formula  space group  system  method  result
ScGe2TaO8  I-4, tetragonal  substitutional W impurity at the Ta site (W_Ta), sublattice concentration 1/4  HSE  theoretical maximum bandgap in the neighbourhood of the Fermi energy 2.735 eV; theoretical HOMO-LUMO gap 2.735 eV; total spin magnetic moment of the cell 1 μ_B; largest single-site spin moment (m_max) 0.609 μ_B
Mo3TaTi2  P4mm, tetragonal  -  GGA-PBEsol  lowest zone-center optical phonon frequency (negative if imaginary) 45.74 cm^-1